Simulation summary

[DFT-r2SCAN] (110) Fe2Nb2O7 surface [C2/m, no. 12], slab thickness = 10.0 Å: mean nearest-neighbor separation = 1.900 Å, z_max − z_min of the slab's atomic positions = 9.227 Å, minimum distance between any two atoms = 1.853 Å
[DFT-PBEsol] ZrTiPd [P4/nmm], Sc substituting for Zr, 1 in 8: DOS near E_F (about ±0.4 eV) = 0.852 states/eV per atom
[DFT-r2SCAN] Ti2Si3Ge [C2, no. 5]: density = 4.840 g/cm3, mean nearest-neighbor separation = 2.553 Å, cell length a = 4.842 Å, b = 8.338 Å, length of lattice vector c = 4.927 Å, conventional unit cell angle β = 119.4 degrees
[r2SCAN+D3(BJ)] SrZn3Ga [I4mm]: DOS near E_F (about ±0.4 eV) = 0.408 states/eV per atom